DFT results

Formula	Space group	Case	Method	Result	lab value
scheelite scandium vanadate	-	vanadium-site Te, 1 in 4	r2SCAN meta-GGA	total magnetic moment per cell 1 μB; largest atomic spin magnetic moment 0.404 μB	-
CsMoO3	P21/m	(110) surface, 8.0 Å film	r2SCAN meta-GGA	VBM depth below vacuum 3.7 eV	-
cesium thorium iodide Cs2ThI6	P-3m1, No. 164	-	r2SCAN+D4	formation energy from the elements -1.9 eV atom⁻¹	-
trirutile zinc tantalate	-	(100) face, 4.7 Å film	vdW-DF3-opt2	calculated minimum direct band gap 3.477 eV	bulk ZnTa2O6 (Pbcn): band gap 4.36 eV